Computed values

[PBEsol (partly with r2SCAN force constants) + T-matrix and Boltzmann transport] ZnInGaO4 (space group No. 160), Fe on the In site (FeIn), ordered model, charge +2, 3 unpaired electrons, no free-carrier scattering, 1e20 defects/cm³, averaged over directions (remark: the same calculation in r2SCAN missed its lab check on dopants that give free carriers; leaves out scattering by the defect's spin or reorientation; the change in the bonds probably reaches beyond the atoms calculated; the real, disordered material conducts heat much less well): κ_L (300 K, defect mass perturbation only) = 22.3 W/mK
[DFT (r2SCAN)] dangling bond on a silicon atom with two Si and one O nearest neighbors, in the vicinity of the interface of the Si(001)/SiO2/HfO2 stack, 0.5 Å into the Si from interface 4, the lower (001) face of Si against SiO2, total charge 0, reaction: among the atoms of Si-H + HF, a step that breaks Si-H, O-H and Hf-F and forms Si-F, Hf-H and H-H (remark: one path at one site in one model; a more direct path may be much lower; not checked against measurements): energy of the activated complex (ref. charge-neutral passivated site alone and free HF) = 1.07 eV
[optB88-vdW//r2SCAN+rVV10] bare copper(111), reaction [C5H4N]* + MoO2Cl2 → Cl* + [C5H4N]MoO2Cl* at a full inhibitor layer of pyridine (bound by pyridine → C5H4N* + ½ H2; 4.7 per nm²), 1.48 nm² cell (remark: not checked against measurements; from a constrained structure, not a true saddle): ΔE‡ relative to the separated reactants = 0.58 eV
[LAK + Landauer transport] O at the (10-12)[1-210] symmetric tilt grain boundary in hcp Ru, interstitial, 5.84 solute atoms per nm² (remark: the same calculation in r2SCAN missed its lab check on pure metals' clean boundaries): segregation-induced change in GB specific resistance = 0.22 fΩ m², RA = 0.769 fΩ m², mean electron reflectivity = 57.3 %, ballistic Landauer conductance per unit area = 0.7455 ×10¹⁵ S/m²
[DFT (r2SCAN)] layered hexagonal Al0.67Sc0.33N alloyed with La (16.7% of the cation sublattice), flat layers imposed, clamped to the wurtzite phase's (0001) plane at +2% biaxial strain, one quasi-random Al24Sc16La8N48 cell (remark: not checked against measurements): a = 3.491 Å, cell length c = 4.749 Å
[r2SCAN+rVV10] amorphous SiO2 surface with an OH density of 4.1 nm⁻², etch step (*O)2SiF(OH) + HF(g) + NH3(g) → (*O)SiF2(OH) + *OH + NH3(g) (HF breaking the Si-O back bond, with NH3 as the proton's relay), at a site where one Si atom starts bonded to F at 1.59, O at 1.59, O at 1.61, O at 1.63 Å, 1.45 nm² cell (remark: this method missed its lab check on barriers; one patch of a glass that a learned potential made; one site of one small amorphous model; the reference surface relaxed to a lower form; the surface is metastable, as it has a lower form): reaction barrier with respect to the adsorbed reactant = 0.48 eV, saddle-point energy relative to the separated reactants = -1.12 eV, reverse activation energy from an intermediate = 0.31 eV
[RPBE//r2SCAN+rVV10] H-terminated Si(110) (one H per top Si atom) with 9.6 H per nm² replaced by Br, reaction H(surface) + HBr(g) → Br(surface) + H2(g), 1.25 nm² cell (remark: r2SCAN+rVV10 missed its lab check on metals; a rebuilt layer, which a real surface needn't reach): average ΔE of reaction over the coverage range from zero to the present coverage = -0.27 eV, average reaction energy from 7.2 per nm² to this coverage = 0.19 eV
[r2SCAN+rVV10] freestanding (001)-oriented monoclinic ZrO2 (P21/c) thin film with a thickness of 4 cation layers, bare (remark: the same calculation in HSE06 missed its lab check; the k-mesh can miss a band edge): IE from the bulk valence band edge (two-face mean) = 7.64 eV
[r2SCAN on rescaled PBEsol geometries] Co (space group P63/mmc), cleavage through a sheet of Pd on Co sites in the (0001) plane, 4.78 Pd per nm² or 1 per 4 primitive cells of the plane, neutral cell, cut between atomic planes 1.98 Å apart (remark: the same calculation in PBEsol missed its lab check): change in relaxed cleavage energy per palladium atom (energy of segregation from the crystal to the cleaved surface, negative means embrittlement) = -0.64 eV, relative shift of the relaxed separation work from the pure-crystal value = -11.0 %
[r2SCAN+rVV10] pyrrole adsorbed on bare W(110), coverage 0.88 per nm², intact: min. d(C–W), adsorbate C to surface W = 2.19 Å, min. d(N–W), adsorbate N to surface W = 2.21 Å, maximum change in C–C bond length upon adsorption = 0.119 Å, largest C-N bond length change upon adsorption = 0.106 Å, largest N-H bond length change upon adsorption = 0.013 Å
[DFT-PBEsol] wurtzite AlN co-doped with Zn (8.33% of cation sites) and Si (8.33% of cation sites), (0001) film at -1% biaxial strain, one quasi-random Al40Zn4Si4N48 cell (remark: not checked against measurements): clamped static relative permittivity perpendicular to the c axis = 8.49, ε_∥(0) for E ∥ c at fixed strain = 10.02
[ωB97X-D3(BJ)] gaseous ZrCl2(OH)⁺, singlet, cation of: dichloro(hydroxo)zirconium: r(Zr-Cl) (center to ligand) = 2.266 Å, d(Zr–O) = 1.843 Å, bond angle ∠(Cl–Zr–Cl) = 111 °, chlorine–zirconium–oxygen angle = 111 °